Relaxed structures from a DFT study of Co at the Σ9 (114)[1-10] symmetric tilt grain boundary in fcc Ir

They can include metastable forms and reference structures, such as a clean host or a free molecule. Learned potentials proposed many of the starting structures, and made any amorphous part.

A periodic cell (CoIr199, net moment 1.8 μB), relaxed in r2SCAN with the first 36 atoms held:
200
Lattice="10.8752 0 0 5.4376 11.5349 0 0 0 23.2829" pbc="T T T"
Ir 4.758 9.458 0.509
Ir 7.477 9.458 0.509
Ir 10.196 9.458 0.509
Ir 12.914 9.458 0.509
Ir 3.399 4.571 0.567
Ir 6.117 4.571 0.567
Ir 8.836 4.571 0.567
Ir 11.555 4.571 0.567
Ir 0.68 0.226 0.78
Ir 3.399 0.226 0.78
Ir 6.117 0.226 0.78
Ir 8.836 0.226 0.78
Ir 6.117 7.232 1.702
Ir 8.836 7.232 1.702
Ir 11.555 7.232 1.702
Ir 14.274 7.232 1.702
Ir 2.039 2.496 1.785
Ir 4.758 2.496 1.785
Ir 7.477 2.496 1.785
Ir 10.196 2.496 1.785
Ir 4.758 4.405 21.476
Ir 7.477 4.405 21.476
Ir 10.196 4.405 21.476
Ir 12.914 4.405 21.476
Ir 6.117 8.802 21.663
Ir 8.836 8.802 21.663
Ir 11.555 8.802 21.663
Ir 14.274 8.802 21.663
Ir 2.039 1.825 22.407
Ir 4.758 1.825 22.407
Ir 7.477 1.825 22.407
Ir 10.196 1.825 22.407
Ir 4.758 6.691 22.827
Ir 7.477 6.691 22.827
Ir 10.196 6.691 22.827
Ir 12.914 6.691 22.827
Ir 6.118 9.693 2.724
Ir 8.837 9.693 2.724
Ir 11.556 9.693 2.724
Ir 14.275 9.693 2.724
Ir 4.759 5.186 2.884
Ir 7.478 5.186 2.884
Ir 10.197 5.186 2.884
Ir 12.915 5.186 2.884
Ir 0.679 0.716 3.387
Ir 3.398 0.716 3.387
Ir 6.117 0.716 3.388
Ir 8.835 0.716 3.388
Ir 4.758 7.764 3.962
Ir 7.477 7.765 3.963
Ir 10.196 7.764 3.962
Ir 12.915 7.764 3.962
Ir 3.4 3.268 4.184
Ir 6.119 3.268 4.184
Ir 8.837 3.268 4.184
Ir 11.556 3.268 4.184
Ir 7.478 10.376 4.893
Ir 10.196 10.375 4.893
Ir 12.915 10.376 4.893
Ir 15.634 10.375 4.893
Ir 3.399 5.837 5.207
Ir 6.118 5.837 5.208
Ir 8.837 5.837 5.207
Ir 11.556 5.837 5.207
Ir 2.041 1.364 5.627
Ir 4.76 1.364 5.627
Ir 7.479 1.364 5.628
Ir 10.198 1.364 5.627
Ir 6.118 8.436 6.213
Ir 8.837 8.436 6.213
Ir 11.556 8.438 6.214
Ir 14.275 8.438 6.214
Ir 2.039 3.891 6.465
Ir 4.757 3.891 6.465
Ir 7.477 3.891 6.466
Ir 10.196 3.891 6.465
Ir 6.119 10.966 7.142
Ir 8.838 10.966 7.142
Ir 11.556 10.968 7.143
Ir 14.275 10.968 7.143
Ir 4.758 6.512 7.496
Ir 7.478 6.51 7.497
Ir 10.197 6.512 7.495
Ir 12.915 6.514 7.494
Ir 3.398 1.951 7.912
Ir 6.115 1.952 7.914
Ir 8.839 1.952 7.914
Ir 11.557 1.951 7.912
Ir 4.759 9.038 8.523
Ir 7.478 9.036 8.522
Ir 10.196 9.038 8.523
Ir 12.915 9.039 8.523
Ir 3.397 4.569 8.644
Ir 6.113 4.566 8.644
Ir 8.841 4.566 8.645
Ir 11.557 4.569 8.644
Ir 2.042 0.09 9.442
Ir 4.759 0.088 9.447
Ir 7.48 0.091 9.446
Ir 10.2 0.088 9.446
Ir 3.399 7.122 9.838
Ir 6.118 7.122 9.838
Ir 8.838 7.122 9.838
Ir 11.556 7.122 9.838
Ir 2.04 2.722 10.041
Ir 4.747 2.722 10.043
Ir 7.477 2.727 10.03
Ir 10.207 2.721 10.043
Ir 6.12 9.699 10.766
Ir 8.838 9.698 10.766
Ir 11.558 9.7 10.772
Ir 14.276 9.7 10.772
Ir 3.397 4.842 11.192
Ir 6.117 4.84 11.191
Ir 8.838 4.84 11.192
Ir 11.558 4.842 11.192
Ir 3.378 2.079 12.207
Ir 6.113 2.073 12.158
Ir 8.841 2.074 12.158
Ir 11.576 2.081 12.207
Ir 4.756 6.964 12.211
Ir 7.477 6.965 12.21
Ir 10.198 6.964 12.211
Ir 12.914 6.973 12.206
Ir 7.479 11.317 12.416
Ir 10.191 11.311 12.418
Ir 12.917 11.309 12.416
Ir 15.642 11.311 12.418
Ir 7.478 4.306 13.349
Ir 2.04 4.267 13.355
Ir 4.752 4.299 13.352
Ir 10.204 4.299 13.352
Ir 6.118 9.047 13.42
Ir 8.836 9.047 13.421
Ir 11.557 9.042 13.436
Ir 14.274 9.041 13.437
Co 2.039 1.84 14.375
Ir 7.476 1.844 14.368
Ir 4.765 1.853 14.374
Ir 10.187 1.852 14.374
Ir 3.396 6.343 14.522
Ir 6.117 6.349 14.525
Ir 8.838 6.349 14.525
Ir 11.559 6.343 14.521
Ir 7.477 10.842 15.011
Ir 10.191 10.828 15.021
Ir 12.915 10.82 15.025
Ir 15.64 10.829 15.022
Ir 3.39 3.758 15.597
Ir 6.113 3.771 15.607
Ir 8.839 3.771 15.607
Ir 11.563 3.758 15.597
Ir 4.758 8.271 15.819
Ir 7.477 8.278 15.812
Ir 10.197 8.271 15.819
Ir 12.915 8.264 15.818
Ir 0.692 1.168 16.501
Ir 3.386 1.168 16.501
Ir 6.113 1.159 16.533
Ir 8.841 1.159 16.533
Ir 4.759 5.698 16.846
Ir 7.477 5.706 16.84
Ir 10.195 5.698 16.846
Ir 12.915 5.692 16.839
Ir 6.123 10.175 17.254
Ir 8.832 10.175 17.254
Ir 11.554 10.171 17.26
Ir 14.276 10.171 17.26
Ir 2.039 3.091 17.842
Ir 10.198 3.094 17.85
Ir 4.756 3.094 17.85
Ir 7.477 3.095 17.852
Ir 6.112 7.638 18.096
Ir 8.841 7.639 18.096
Ir 11.556 7.644 18.099
Ir 14.272 7.644 18.099
Ir 2.039 0.562 18.771
Ir 4.753 0.565 18.77
Ir 7.477 0.565 18.78
Ir 10.2 0.565 18.77
Ir 3.397 5.014 19.128
Ir 6.118 5.016 19.13
Ir 8.836 5.016 19.13
Ir 11.556 5.014 19.128
Ir 4.759 9.58 19.541
Ir 7.477 9.578 19.54
Ir 10.194 9.579 19.541
Ir 12.914 9.581 19.542
Ir 3.397 2.489 20.156
Ir 6.117 2.492 20.16
Ir 8.835 2.492 20.16
Ir 11.555 2.489 20.156
Ir 4.757 6.956 20.277
Ir 7.476 6.959 20.276
Ir 10.195 6.956 20.277
Ir 12.914 6.956 20.277
Ir 6.118 11.439 21.08
Ir 8.835 11.439 21.08
Ir 11.551 11.44 21.069
Ir 14.278 11.44 21.069

A periodic cell (CoIr199, net moment 2.1 μB), relaxed in r2SCAN with the first 36 atoms held:
200
Lattice="10.8752 0 0 5.4376 11.5349 0 0 0 23.2829" pbc="T T T"
Ir 4.758 9.458 0.509
Ir 7.477 9.458 0.509
Ir 10.196 9.458 0.509
Ir 12.914 9.458 0.509
Ir 3.399 4.571 0.567
Ir 6.117 4.571 0.567
Ir 8.836 4.571 0.567
Ir 11.555 4.571 0.567
Ir 0.68 0.226 0.78
Ir 3.399 0.226 0.78
Ir 6.117 0.226 0.78
Ir 8.836 0.226 0.78
Ir 6.117 7.232 1.702
Ir 8.836 7.232 1.702
Ir 11.555 7.232 1.702
Ir 14.274 7.232 1.702
Ir 2.039 2.496 1.785
Ir 4.758 2.496 1.785
Ir 7.477 2.496 1.785
Ir 10.196 2.496 1.785
Ir 4.758 4.405 21.476
Ir 7.477 4.405 21.476
Ir 10.196 4.405 21.476
Ir 12.914 4.405 21.476
Ir 6.117 8.802 21.663
Ir 8.836 8.802 21.663
Ir 11.555 8.802 21.663
Ir 14.274 8.802 21.663
Ir 2.039 1.825 22.407
Ir 4.758 1.825 22.407
Ir 7.477 1.825 22.407
Ir 10.196 1.825 22.407
Ir 4.758 6.691 22.827
Ir 7.477 6.691 22.827
Ir 10.196 6.691 22.827
Ir 12.914 6.691 22.827
Ir 6.118 9.694 2.724
Ir 8.838 9.692 2.723
Ir 11.556 9.692 2.723
Ir 14.275 9.692 2.723
Ir 4.758 5.191 2.885
Ir 7.478 5.191 2.885
Ir 10.198 5.188 2.887
Ir 12.914 5.187 2.887
Ir 0.679 0.718 3.386
Ir 3.397 0.712 3.385
Ir 6.117 0.714 3.385
Ir 8.836 0.712 3.385
Ir 4.758 7.765 3.961
Ir 7.478 7.765 3.961
Ir 10.198 7.763 3.963
Ir 12.913 7.763 3.963
Ir 3.401 3.269 4.178
Ir 6.119 3.268 4.174
Ir 8.835 3.269 4.178
Ir 11.556 3.27 4.191
Ir 7.483 10.369 4.896
Ir 10.198 10.378 4.892
Ir 12.914 10.378 4.892
Ir 15.629 10.369 4.895
Ir 3.395 5.84 5.212
Ir 6.118 5.841 5.207
Ir 8.841 5.84 5.212
Ir 11.555 5.838 5.223
Ir 2.038 1.366 5.622
Ir 4.76 1.368 5.619
Ir 7.479 1.368 5.619
Ir 10.201 1.366 5.622
Ir 6.119 8.448 6.212
Ir 8.844 8.435 6.214
Ir 11.556 8.434 6.216
Ir 14.268 8.435 6.215
Ir 2.024 3.894 6.476
Ir 4.757 3.895 6.454
Ir 7.477 3.895 6.454
Ir 10.21 3.894 6.475
Ir 6.119 10.964 7.141
Ir 8.837 10.975 7.141
Ir 11.557 10.968 7.142
Ir 14.277 10.975 7.141
Ir 4.756 6.522 7.49
Ir 7.481 6.522 7.49
Ir 10.209 6.5 7.514
Ir 12.902 6.499 7.514
Ir 3.392 1.964 7.901
Ir 6.118 1.956 7.898
Ir 8.843 1.964 7.901
Ir 11.556 1.959 7.899
Ir 4.756 9.042 8.518
Ir 7.48 9.042 8.518
Ir 10.199 9.039 8.521
Ir 12.912 9.039 8.521
Ir 3.403 4.572 8.625
Ir 6.117 4.581 8.631
Ir 8.832 4.571 8.625
Co 11.554 4.576 8.622
Ir 2.039 0.105 9.447
Ir 4.758 0.1 9.44
Ir 7.482 0.1 9.44
Ir 10.202 0.105 9.447
Ir 3.396 7.124 9.829
Ir 6.118 7.132 9.834
Ir 8.841 7.124 9.829
Ir 11.556 7.143 9.843
Ir 4.757 2.732 10.015
Ir 7.478 2.732 10.015
Ir 2.032 2.77 9.998
Ir 10.204 2.769 9.999
Ir 6.12 9.708 10.765
Ir 8.839 9.705 10.765
Ir 11.557 9.716 10.764
Ir 14.276 9.704 10.765
Ir 11.555 4.843 11.124
Ir 3.396 4.846 11.171
Ir 6.118 4.847 11.179
Ir 8.84 4.846 11.171
Ir 3.394 2.089 12.139
Ir 6.118 2.095 12.146
Ir 8.841 2.089 12.139
Ir 11.555 2.113 12.135
Ir 4.758 6.966 12.205
Ir 7.478 6.966 12.205
Ir 10.2 6.955 12.207
Ir 12.911 6.955 12.207
Ir 7.478 11.319 12.407
Ir 10.198 11.317 12.41
Ir 12.916 11.317 12.41
Ir 15.637 11.319 12.407
Ir 2.035 4.308 13.329
Ir 4.758 4.309 13.336
Ir 7.479 4.309 13.336
Ir 10.201 4.308 13.329
Ir 6.118 9.047 13.427
Ir 8.836 9.042 13.43
Ir 11.556 9.041 13.421
Ir 14.275 9.042 13.43
Ir 2.036 1.837 14.351
Ir 4.753 1.84 14.351
Ir 7.481 1.84 14.351
Ir 10.198 1.836 14.351
Ir 6.118 6.349 14.521
Ir 11.556 6.348 14.519
Ir 3.398 6.35 14.52
Ir 8.837 6.35 14.519
Ir 7.478 10.818 15.021
Ir 10.197 10.821 15.021
Ir 12.915 10.821 15.021
Ir 15.633 10.818 15.021
Ir 3.394 3.768 15.588
Ir 6.117 3.766 15.593
Ir 8.84 3.768 15.588
Ir 11.555 3.766 15.592
Ir 4.758 8.266 15.818
Ir 7.477 8.266 15.818
Ir 10.196 8.267 15.817
Ir 12.914 8.267 15.817
Ir 0.68 1.156 16.525
Ir 3.398 1.158 16.525
Ir 6.117 1.158 16.523
Ir 8.836 1.158 16.525
Ir 4.758 5.691 16.841
Ir 7.478 5.691 16.841
Ir 10.197 5.693 16.841
Ir 12.914 5.693 16.841
Ir 6.118 10.168 17.261
Ir 8.837 10.169 17.261
Ir 11.556 10.169 17.259
Ir 14.274 10.169 17.261
Ir 2.039 3.094 17.847
Ir 4.758 3.095 17.845
Ir 7.477 3.095 17.845
Ir 10.196 3.094 17.847
Ir 6.117 7.638 18.097
Ir 8.836 7.639 18.097
Ir 11.555 7.64 18.097
Ir 14.273 7.639 18.097
Ir 2.039 0.564 18.775
Ir 4.757 0.564 18.774
Ir 7.477 0.564 18.774
Ir 10.196 0.563 18.775
Ir 3.398 5.014 19.128
Ir 6.117 5.014 19.128
Ir 8.836 5.014 19.128
Ir 11.555 5.015 19.128
Ir 4.758 9.578 19.542
Ir 7.477 9.578 19.542
Ir 10.196 9.579 19.542
Ir 12.914 9.579 19.542
Ir 3.398 2.49 20.157
Ir 6.116 2.49 20.158
Ir 8.835 2.49 20.157
Ir 11.554 2.49 20.157
Ir 4.757 6.955 20.276
Ir 7.476 6.955 20.276
Ir 10.195 6.955 20.276
Ir 12.914 6.955 20.276
Ir 6.117 11.438 21.079
Ir 8.836 11.438 21.078
Ir 11.555 11.438 21.078
Ir 14.274 11.438 21.078

A periodic cell (CoIr199, net moment 2.6 μB), relaxed in r2SCAN with the first 36 atoms held:
200
Lattice="10.8752 0 0 5.4376 11.5349 0 0 0 23.2829" pbc="T T T"
Ir 4.758 9.458 0.509
Ir 7.477 9.458 0.509
Ir 10.196 9.458 0.509
Ir 12.914 9.458 0.509
Ir 3.399 4.571 0.567
Ir 6.117 4.571 0.567
Ir 8.836 4.571 0.567
Ir 11.555 4.571 0.567
Ir 0.68 0.226 0.78
Ir 3.399 0.226 0.78
Ir 6.117 0.226 0.78
Ir 8.836 0.226 0.78
Ir 6.117 7.232 1.702
Ir 8.836 7.232 1.702
Ir 11.555 7.232 1.702
Ir 14.274 7.232 1.702
Ir 2.039 2.496 1.785
Ir 4.758 2.496 1.785
Ir 7.477 2.496 1.785
Ir 10.196 2.496 1.785
Ir 4.758 4.405 21.476
Ir 7.477 4.405 21.476
Ir 10.196 4.405 21.476
Ir 12.914 4.405 21.476
Ir 6.117 8.802 21.663
Ir 8.836 8.802 21.663
Ir 11.555 8.802 21.663
Ir 14.274 8.802 21.663
Ir 2.039 1.825 22.407
Ir 4.758 1.825 22.407
Ir 7.477 1.825 22.407
Ir 10.196 1.825 22.407
Ir 4.758 6.691 22.827
Ir 7.477 6.691 22.827
Ir 10.196 6.691 22.827
Ir 12.914 6.691 22.827
Ir 6.119 9.696 2.724
Ir 8.837 9.695 2.724
Ir 11.556 9.696 2.724
Ir 14.275 9.695 2.724
Ir 4.759 5.189 2.884
Ir 7.478 5.189 2.884
Ir 10.197 5.188 2.884
Ir 12.915 5.188 2.884
Ir 0.679 0.718 3.387
Ir 3.395 0.718 3.389
Ir 6.116 0.719 3.389
Ir 8.838 0.718 3.389
Ir 4.758 7.768 3.962
Ir 7.478 7.767 3.962
Ir 10.196 7.768 3.962
Ir 12.915 7.768 3.962
Ir 3.4 3.271 4.182
Ir 6.119 3.271 4.182
Ir 8.837 3.271 4.182
Ir 11.556 3.271 4.184
Ir 7.477 10.38 4.894
Ir 10.196 10.381 4.893
Ir 12.916 10.381 4.893
Ir 15.635 10.38 4.894
Ir 3.398 5.841 5.207
Ir 6.118 5.842 5.208
Ir 8.838 5.841 5.207
Ir 11.556 5.841 5.208
Ir 2.039 1.368 5.63
Ir 4.757 1.368 5.629
Ir 7.481 1.368 5.629
Ir 10.199 1.368 5.63
Ir 6.119 8.441 6.213
Ir 8.837 8.443 6.213
Ir 11.556 8.444 6.212
Ir 14.276 8.443 6.213
Ir 2.038 3.894 6.463
Ir 4.757 3.894 6.461
Ir 7.478 3.894 6.461
Ir 10.196 3.894 6.463
Ir 6.119 10.975 7.146
Ir 8.837 10.973 7.144
Ir 11.557 10.973 7.144
Ir 14.276 10.973 7.144
Ir 4.756 6.52 7.496
Ir 7.481 6.519 7.495
Ir 10.198 6.522 7.495
Ir 12.914 6.522 7.494
Ir 3.392 1.956 7.915
Ir 6.118 1.955 7.908
Ir 8.844 1.956 7.914
Ir 11.556 1.957 7.93
Ir 4.759 9.047 8.52
Ir 7.478 9.047 8.52
Ir 10.196 9.046 8.522
Ir 12.915 9.046 8.522
Ir 3.396 4.576 8.637
Ir 6.118 4.578 8.635
Ir 8.839 4.576 8.637
Ir 11.555 4.568 8.644
Ir 4.761 0.097 9.448
Ir 7.481 0.097 9.448
Ir 2.038 0.099 9.462
Ir 10.203 0.099 9.462
Ir 3.4 7.13 9.835
Ir 6.118 7.136 9.838
Ir 8.837 7.13 9.834
Ir 11.556 7.136 9.836
Ir 4.754 2.738 10.019
Ir 7.482 2.738 10.019
Ir 2.027 2.738 10.063
Ir 10.209 2.738 10.063
Ir 6.12 9.706 10.778
Ir 8.837 9.702 10.771
Ir 11.558 9.704 10.774
Ir 14.278 9.702 10.772
Ir 3.398 4.847 11.182
Ir 8.838 4.847 11.182
Ir 6.118 4.853 11.184
Ir 11.556 4.86 11.185
Ir 3.424 2.072 12.144
Ir 6.118 2.07 12.145
Ir 8.81 2.075 12.145
Co 11.556 2.054 12.135
Ir 4.758 6.969 12.209
Ir 7.477 6.968 12.21
Ir 10.195 6.967 12.21
Ir 12.916 6.966 12.21
Ir 7.472 11.305 12.426
Ir 10.192 11.305 12.415
Ir 12.923 11.305 12.415
Ir 15.642 11.306 12.425
Ir 2.036 4.306 13.329
Ir 4.756 4.301 13.34
Ir 7.48 4.301 13.34
Ir 10.201 4.306 13.328
Ir 6.118 9.046 13.431
Ir 8.836 9.043 13.44
Ir 11.556 9.025 13.445
Ir 14.276 9.043 13.441
Ir 2.018 1.831 14.312
Ir 10.216 1.831 14.312
Ir 4.756 1.841 14.362
Ir 7.478 1.84 14.362
Ir 6.118 6.34 14.524
Ir 11.556 6.342 14.523
Ir 3.402 6.351 14.523
Ir 8.835 6.351 14.523
Ir 7.477 10.821 15.027
Ir 10.197 10.82 15.024
Ir 12.914 10.821 15.024
Ir 15.635 10.821 15.027
Ir 3.394 3.76 15.589
Ir 6.117 3.763 15.596
Ir 8.841 3.76 15.589
Ir 11.555 3.756 15.579
Ir 4.756 8.262 15.816
Ir 7.479 8.261 15.816
Ir 10.197 8.265 15.819
Ir 12.913 8.265 15.819
Ir 0.68 1.159 16.516
Ir 3.389 1.162 16.515
Ir 6.117 1.155 16.53
Ir 8.846 1.162 16.515
Ir 4.756 5.688 16.842
Ir 7.479 5.689 16.842
Ir 10.197 5.689 16.841
Ir 12.914 5.689 16.84
Ir 6.118 10.167 17.262
Ir 8.835 10.17 17.262
Ir 11.556 10.167 17.262
Ir 14.276 10.17 17.261
Ir 2.039 3.094 17.844
Ir 4.758 3.094 17.848
Ir 7.478 3.094 17.848
Ir 10.197 3.093 17.844
Ir 6.117 7.636 18.096
Ir 8.837 7.638 18.099
Ir 11.555 7.638 18.098
Ir 14.273 7.638 18.098
Ir 2.036 0.563 18.773
Ir 4.753 0.564 18.766
Ir 7.481 0.564 18.767
Ir 10.198 0.563 18.773
Ir 3.398 5.014 19.128
Ir 6.117 5.014 19.128
Ir 8.837 5.014 19.128
Ir 11.555 5.013 19.128
Ir 4.758 9.576 19.541
Ir 7.477 9.576 19.541
Ir 10.195 9.579 19.543
Ir 12.915 9.579 19.543
Ir 3.397 2.49 20.157
Ir 6.116 2.489 20.157
Ir 8.835 2.49 20.157
Ir 11.554 2.489 20.157
Ir 4.757 6.954 20.277
Ir 7.476 6.954 20.277
Ir 10.195 6.955 20.277
Ir 12.914 6.955 20.277
Ir 6.117 11.438 21.08
Ir 8.835 11.438 21.075
Ir 11.555 11.439 21.075
Ir 14.275 11.438 21.075

A periodic cell (CoIr199, net moment 2.2 μB), relaxed in r2SCAN with the first 36 atoms held:
200
Lattice="10.8752 0 0 5.4376 11.5349 0 0 0 23.2829" pbc="T T T"
Ir 4.758 9.458 0.509
Ir 7.477 9.458 0.509
Ir 10.196 9.458 0.509
Ir 12.914 9.458 0.509
Ir 3.399 4.571 0.567
Ir 6.117 4.571 0.567
Ir 8.836 4.571 0.567
Ir 11.555 4.571 0.567
Ir 0.68 0.226 0.78
Ir 3.399 0.226 0.78
Ir 6.117 0.226 0.78
Ir 8.836 0.226 0.78
Ir 6.117 7.232 1.702
Ir 8.836 7.232 1.702
Ir 11.555 7.232 1.702
Ir 14.274 7.232 1.702
Ir 2.039 2.496 1.785
Ir 4.758 2.496 1.785
Ir 7.477 2.496 1.785
Ir 10.196 2.496 1.785
Ir 4.758 4.405 21.476
Ir 7.477 4.405 21.476
Ir 10.196 4.405 21.476
Ir 12.914 4.405 21.476
Ir 6.117 8.802 21.663
Ir 8.836 8.802 21.663
Ir 11.555 8.802 21.663
Ir 14.274 8.802 21.663
Ir 2.039 1.825 22.407
Ir 4.758 1.825 22.407
Ir 7.477 1.825 22.407
Ir 10.196 1.825 22.407
Ir 4.758 6.691 22.827
Ir 7.477 6.691 22.827
Ir 10.196 6.691 22.827
Ir 12.914 6.691 22.827
Ir 6.119 9.697 2.723
Ir 8.837 9.697 2.723
Ir 11.556 9.699 2.723
Ir 14.275 9.7 2.722
Ir 4.758 5.191 2.885
Ir 7.478 5.191 2.885
Ir 10.197 5.191 2.885
Ir 12.915 5.19 2.885
Ir 0.682 0.72 3.388
Ir 3.394 0.72 3.388
Ir 6.112 0.723 3.393
Ir 8.84 0.723 3.393
Ir 4.758 7.772 3.961
Ir 7.477 7.771 3.962
Ir 10.197 7.771 3.96
Ir 12.915 7.772 3.961
Ir 3.399 3.273 4.185
Ir 6.118 3.276 4.182
Ir 8.837 3.276 4.183
Ir 11.557 3.273 4.185
Ir 7.478 10.383 4.896
Ir 10.194 10.382 4.894
Ir 12.915 10.384 4.892
Ir 15.637 10.382 4.894
Ir 3.397 5.844 5.208
Ir 6.118 5.846 5.208
Ir 8.837 5.846 5.209
Ir 11.558 5.844 5.208
Ir 2.041 1.37 5.633
Ir 4.76 1.372 5.629
Ir 7.479 1.372 5.62
Ir 10.197 1.372 5.629
Ir 6.113 8.444 6.214
Ir 8.843 8.444 6.213
Ir 11.557 8.448 6.211
Ir 14.274 8.449 6.211
Ir 2.039 3.891 6.473
Ir 4.752 3.899 6.466
Ir 7.477 3.9 6.46
Ir 10.201 3.899 6.466
Ir 6.124 10.985 7.148
Ir 8.833 10.985 7.149
Ir 11.554 10.979 7.142
Ir 14.278 10.979 7.142
Ir 4.755 6.524 7.494
Ir 7.478 6.542 7.5
Ir 10.2 6.524 7.494
Ir 12.915 6.523 7.495
Ir 3.383 1.967 7.943
Ir 6.113 1.965 7.899
Ir 8.842 1.965 7.899
Ir 11.571 1.967 7.942
Ir 7.477 9.048 8.52
Ir 4.758 9.051 8.521
Ir 10.197 9.051 8.521
Ir 12.915 9.051 8.519
Ir 3.385 4.574 8.644
Ir 6.116 4.586 8.63
Ir 8.838 4.585 8.63
Ir 11.569 4.573 8.645
Ir 4.754 0.11 9.445
Ir 7.48 0.101 9.438
Ir 10.205 0.109 9.446
Ir 2.042 0.104 9.461
Ir 3.398 7.137 9.838
Ir 6.117 7.135 9.838
Ir 8.839 7.135 9.838
Ir 11.557 7.137 9.838
Ir 7.477 2.737 10.017
Ir 10.18 2.75 10.014
Co 2.039 2.774 10.03
Ir 4.775 2.75 10.014
Ir 6.118 9.707 10.769
Ir 8.841 9.707 10.769
Ir 11.558 9.714 10.766
Ir 14.276 9.714 10.766
Ir 3.393 4.847 11.174
Ir 6.118 4.85 11.179
Ir 8.837 4.85 11.178
Ir 11.562 4.848 11.174
Ir 3.383 2.092 12.098
Ir 6.111 2.084 12.142
Ir 8.843 2.083 12.142
Ir 11.571 2.091 12.097
Ir 4.756 6.956 12.211
Ir 7.477 6.97 12.212
Ir 10.198 6.956 12.211
Ir 12.915 6.958 12.21
Ir 7.479 11.317 12.414
Ir 10.196 11.312 12.415
Ir 12.917 11.316 12.416
Ir 15.637 11.312 12.415
Ir 2.04 4.287 13.325
Ir 4.755 4.298 13.332
Ir 7.478 4.299 13.337
Ir 10.2 4.298 13.332
Ir 6.115 9.036 13.422
Ir 8.84 9.036 13.422
Ir 11.557 9.044 13.427
Ir 14.273 9.044 13.426
Ir 2.039 1.825 14.338
Ir 4.746 1.83 14.337
Ir 10.207 1.83 14.337
Ir 7.477 1.835 14.352
Ir 3.397 6.339 14.521
Ir 6.117 6.339 14.521
Ir 8.838 6.339 14.521
Ir 11.558 6.339 14.521
Ir 7.478 10.812 15.026
Ir 10.195 10.814 15.023
Ir 12.915 10.816 15.022
Ir 15.636 10.814 15.023
Ir 3.397 3.757 15.591
Ir 6.115 3.758 15.592
Ir 8.838 3.758 15.592
Ir 11.556 3.758 15.59
Ir 4.758 8.26 15.817
Ir 7.477 8.259 15.816
Ir 10.196 8.26 15.817
Ir 12.915 8.261 15.817
Ir 0.681 1.154 16.522
Ir 3.397 1.153 16.522
Ir 6.112 1.157 16.516
Ir 8.841 1.157 16.516
Ir 4.757 5.686 16.841
Ir 7.477 5.684 16.841
Ir 10.197 5.686 16.841
Ir 12.915 5.687 16.841
Ir 6.118 10.162 17.26
Ir 8.837 10.162 17.26
Ir 11.556 10.166 17.259
Ir 14.274 10.166 17.259
Ir 2.039 3.091 17.846
Ir 4.757 3.091 17.846
Ir 7.477 3.089 17.846
Ir 10.197 3.091 17.846
Ir 6.117 7.633 18.096
Ir 8.836 7.633 18.096
Ir 11.555 7.636 18.097
Ir 14.273 7.636 18.097
Ir 2.039 0.561 18.774
Ir 4.757 0.561 18.771
Ir 7.477 0.561 18.771
Ir 10.196 0.561 18.771
Ir 3.399 5.012 19.128
Ir 6.117 5.011 19.128
Ir 8.836 5.011 19.128
Ir 11.555 5.012 19.128
Ir 4.758 9.576 19.541
Ir 7.477 9.576 19.541
Ir 10.196 9.576 19.541
Ir 12.914 9.576 19.541
Ir 3.398 2.488 20.157
Ir 6.117 2.488 20.157
Ir 8.835 2.488 20.157
Ir 11.554 2.488 20.157
Ir 4.757 6.953 20.276
Ir 7.476 6.953 20.276
Ir 10.195 6.953 20.276
Ir 12.914 6.954 20.276
Ir 6.117 11.437 21.078
Ir 8.836 11.437 21.077
Ir 11.556 11.438 21.075
Ir 14.273 11.438 21.075
